First-principles data

## adsorbate-free (111) surface of CoSi2 with Si/Co/Si as its top three atomic layers, Br atom (in Br2Si; bonded to Si; one of 2 alike) of reacted SiBr4 (split into Br2Si (on Co and Si) and 2 × Br (on Co and Si)), adsorption density 0.91 nm⁻²
r²SCAN on r²SCAN+rVV10 geometries results
remark: other products may be lower
ground-state q_Bader(Br): -0.64 e
Q_Bader of Br (final state, incl. core-hole charge): -0.03 e
change in adsorbate Bader electron population from the ground state to the core-hole state (overestimates electron transfer): 0.75

## hydroxylated monoclinic (-111) HfO2 with surface densities of 2.3 × 10¹⁴ cm⁻² terminal OH, 2.3 × 10¹⁴ cm⁻² bridging OH and 2.3 × 10¹⁴ cm⁻² H2O, Br atom (bonded to Hf of the surface; accepting 2 H bonds from O) of reacted HBr (split into Br (on Hf) and H (on O)), adsorption density 0.76 nm⁻²
r²SCAN on r²SCAN+rVV10 geometries results
remark: other products may be lower
ground-state q_Bader(Br): -0.71 e
Q_Bader of Br (final state, incl. core-hole charge): 0.05 e
change in adsorbate Bader electron population from the ground state to the core-hole state (overestimates electron transfer): 0.23

## platinum (Fm-3m), bound vacancy–bromine pair, Br coordinated by 12 Pt
r²SCAN results
remark: run without spin, though r2SCAN would give the crystal moments
partial charge on bromine from Bader analysis: 0.05 e
bromine atomic volume V from Bader partitioning: 15.1 Å³

## pristine copper (111) substrate, Br atom (in BrH2Si; bonded to Si, and to Cu of the surface) of reacted SiH2Br2 (split into BrH2Si (on Cu) and Br (on Cu)), adsorption density 1.14 nm⁻²
r²SCAN on r²SCAN+rVV10 geometries results
remark: other products may be lower
ground-state q_Bader(Br): -0.62 e
Q_Bader of Br (final state, incl. core-hole charge): -0.04 e
change in adsorbate Bader electron population from the ground state to the core-hole state (overestimates electron transfer): 0.65

## clean (100) surface of germanium with p(2×2) ordering of buckled dimers, Br atom (bonded to Ge of the surface; one of 2 alike) of reacted Br2 (split into 2 × Br (on Ge)), adsorption density 0.78 nm⁻²
r²SCAN on r²SCAN+rVV10 geometries results
remark: other products may be lower
ground-state q_Bader(Br): -0.46 e
Q_Bader of Br (final state, incl. core-hole charge): 0.14 e
change in adsorbate Bader electron population from the ground state to the core-hole state (overestimates electron transfer): 0.37
initial-state Br 3d5/2 CLS range over like atoms (max − min): 0.11 eV

## nickel monosilicide (Pnma), bromine diffusing interstitially, ground state Br on a Si site with the Si kicked out, highest saddle point for migration along [010], Br coordinated by 3 Ni and 3 Si, host Ni and Si displaced from lattice sites
r²SCAN results
partial charge on bromine from Bader analysis: -0.50 e
bromine atomic volume V from Bader partitioning: 17.4 Å³

## zirconium(III) nitride (Fm-3m), bromine at an interstitial site (Br_i), most stable site, Br takes a site of N and pushes that atom out, Br next to 4 N and 6 Zr, host N displaced off the lattice sites
r²SCAN results
partial charge on bromine from Bader analysis: -0.83 e
bromine atomic volume V from Bader partitioning: 17.8 Å³

## RuAl (Pm-3m), Br migration by the interstitial mechanism, at the highest saddle for diffusion in three dimensions, Br next to 4 Ru and 4 Al, host Ru displaced off the lattice sites
r²SCAN results
partial charge on bromine from Bader analysis: -0.83 e
bromine atomic volume V from Bader partitioning: 16.6 Å³